Simulation summary

Q: What does HSE06 give for an In atom occupying an Al lattice site (InAl) in PdAl2 (Fm-3m) (site fraction 1/32) (remark: doubtful)?
A: The electronic DOS in a window of about ±0.4 eV centered on the Fermi energy is 0.282 states/eV per atom.

Task: estimate the v2-sregTM result for BaRuIrGe2 (I-4m2).
Answer: electronic DOS in a window of about ±0.4 eV centered on the Fermi energy 0.405 states/eV per atom

Q: What does rSCAN give for ordered Sn0.25Ge0.75 (Cmcm)?
A: The electronic DOS in a window of about ±0.4 eV centered on the Fermi energy is 0.041 states/eV per atom.

Task: estimate the AM05 result for HfGe (Fm-3m).
Answer: electronic DOS in a window of about ±0.4 eV centered on the Fermi energy 0.278 states/eV per atom

Task: estimate the rVV10 result for a Ge atom occupying a Se lattice site (GeSe) (site 2 of 3) in ZrSe3 (P2_1/m) (site fraction 1/24).
Answer: electronic DOS in a window of about ±0.4 eV centered on the Fermi energy 0.137 states/eV per atom

Q: What does HISS give for a Pb atom occupying a Mg lattice site (PbMg) in Mg3Ru3Ga2B (P31m) (site fraction 1/9)?
A: The electronic DOS in a window of about ±0.4 eV centered on the Fermi energy is 0.179 states/eV per atom.

Q: What does WC give for a neutral interstitial B atom (B_{i}) in BaMgGa3 (I-4m2) (25-atom supercell)?
A: The electronic DOS in a window of about ±0.4 eV centered on the Fermi energy is 0.366 states/eV per atom.

Task: estimate the r²SCAN result for a neutral As-site vacancy (VAs) (site 4 of 5) in Ga3Al3NAs5 (Pm) (24-atom supercell).
Answer: electronic DOS in a window of about ±0.4 eV centered on the Fermi energy 0.102 states/eV per atom

Task: estimate the HSE06 result for ZrAg2In (P4mm).
Answer: electronic DOS in a window of about ±0.4 eV centered on the Fermi energy 0.474 states/eV per atom

Task: estimate the r²SCAN result for a Bi atom occupying an As lattice site (BiAs) in CaPd2PAs (I4mm) (site fraction 1/9).
Answer: electronic DOS in a window of about ±0.4 eV centered on the Fermi energy 0.383 states/eV per atom

Task: estimate the r²SCAN result for a neutral Ru antisite on the Mg site (RuMg) in MgZrRuRh (P4mm) (32-atom supercell).
Answer: electronic DOS in a window of about ±0.4 eV centered on the Fermi energy 0.481 states/eV per atom

Q: What does optB88-vdW give for an Ag atom occupying a W lattice site (AgW) in β-WP2 (doped with 12.5% silver)?
A: The electronic DOS in a window of about ±0.4 eV centered on the Fermi energy is 0.282 states/eV per atom.

Task: estimate the PBEsol result for Zr6MnSn2 (P-62m).
Answer: electronic DOS in a window of about ±0.4 eV centered on the Fermi energy 1.025 states/eV per atom, Hill shear modulus 42.92 GPa, VRH Young's modulus 114.5 GPa, elastic stiffness constant C11 170.2 GPa, elastic stiffness constant C12 81.15 GPa and elastic stiffness constant C13 98.74 GPa

Q: What does HSE06 give for a neutral Mo-site vacancy (VMo) in WMoGe2Si2 (Amm2) (36-atom supercell)?
A: The electronic DOS in a window of about ±0.4 eV centered on the Fermi energy is 0.103 states/eV per atom.

Task: estimate the r2SCAN+SOC result for a Ga atom occupying a Ti lattice site (GaTi) in B11 TiAu (site fraction 1/16).
Answer: electronic DOS in a window of about ±0.4 eV centered on the Fermi energy 0.577 states/eV per atom

Task: estimate the r²SCAN result for a Zr atom occupying a Ta lattice site (ZrTa) (site 3 of 3) in Ta5Mo3 (C2/m) (site fraction 1/15).
Answer: electronic DOS in a window of about ±0.4 eV centered on the Fermi energy 0.817 states/eV per atom